At the DFT (PBEsol) level, the β1-NiZn(110) surface (slab thickness = 7.5 Å) (remark: doubtful) shows a density of states within about 0.2 eV of the Fermi level of 0.459 states/eV per atom. According to DFT (r2SCAN), the (010) surface of PtPdGeSi (space group P21/m) (7.2 Å film) has a density of states within about 0.2 eV of the Fermi level of 0.338 states/eV per atom.